compound, symmetry, case, method, remark, result, lab value
PdAuSn8(010) surface, C222, film thickness 5.8 Å, LDA, -, electronic DOS in a window of about ±0.2 eV centered on the Fermi energy 0.188 states/eV per atom, -
NbSi5C3Ge3, P3m1, -, LAK, -, electronic DOS in a window of about ±0.4 eV centered on the Fermi energy 0.233 states/eV per atom, -
SrTiO3, P4mm, -, r²SCAN, -, calculated band gap E_g 2.3 eV, SrTiO3 (perovskite): band gap = 3.2 eV (approximate value)
Li2CoTiO4, C2/m, -, CHGNet 0.3.0 (machine-learned potential), -, isotropic shear modulus μ (Hill approximation) 27.72 GPa; VRH Young's modulus 75.07 GPa; VRH Poisson's ratio 0.354; isotropic aggregate V_P 5.476 km s⁻¹; S-wave velocity of the polycrystalline material 2.602 km s⁻¹; elastic Debye temperature θ_D 413.5 K, -
NaZnSb(100) surface, P4/nmm, film thickness 8.8 Å, RPBE, doubtful: it includes the strain energy of another functional's geometry, surface energy σ 0.4 J/m^2, -
In2AlGaSb4, I-42m, "substitutional magnesium on the gallium site, site fraction 1/4", PBE, -, calculated width of the largest electronic gap close to E_F 0.223 eV; calculated electronic gap between occupied and empty levels 0.000 eV, -
WMoSe4, Pmma, "2D sheet, 1-layer slab", rev-vdW-DF2, -, conduction band minimum below the vacuum level 3.9 eV, -
Mg3Hg2S2Te3, Cm, -, r²SCAN, -, calculated band gap E_g 1.1 eV, -
AgCu6, C2/m, -, r²SCAN, -, calculated band gap E_g 0.0 eV, -
D019 Mg3Sn(0001) surface, -, film thickness 7.7 Å, r²SCAN+SOC, -, work function 3.6 eV, -
ZrTiNbN3, Imm2, "(010) surface, 8.9 Å film", PBE, -, surface energy σ 1.3 J/m^2, -
MgGeTi2O6, R3, "neutral germanium-site vacancy, periodic cell with 40 atoms", PBEsol, -, mean radial shift ⟨Δr⟩ of the defect's first neighbours (negative if inward) 0.080 Å; max. displacement of host atoms 0.358 Å, -
HfZrO4(100) surface, Cmmm, film thickness 10.4 Å, PBE, -, surface energy σ 1.1 J/m^2, -
NbW3, Cmmm, -, PET-OMat-S (machine-learned potential), -, isotropic shear modulus μ (Hill approximation) 106.1 GPa; VRH Young's modulus 280.5 GPa; VRH Poisson's ratio 0.322; isotropic aggregate V_P 5.006 km s⁻¹; S-wave velocity of the polycrystalline material 2.568 km s⁻¹; elastic Debye temperature θ_D 335.6 K, -
Sn2Ge3Si3, Cm, -, PBE, -, isotropic shear modulus μ (Hill approximation) 33.20 GPa; VRH Young's modulus 83.31 GPa; VRH Poisson's ratio 0.255; Vickers hardness (empirical model) 5.014 GPa, -
HfZrTi6N8, Amm2, -, GFN1-xTB (tight binding), -, bulk modulus B 226 GPa, -